First-principles data

## LaNiGe2Sn (I4mm)
PET-OMat-S (machine-learned potential) results
lowest optical phonon at the zone centre (negative if imaginary): 73.88 cm⁻¹

## InAl3As4 (I4/mmm)
GGA-PBEsol results
density of states within about 0.2 eV of the Fermi level: 0.485 states/eV per atom
shear modulus (Hill average): 26.76 GPa
Young's modulus (Hill average): 72.57 GPa
elastic constant C11: 163.4 GPa
elastic constant C12: 44.23 GPa
elastic constant C13: 43.15 GPa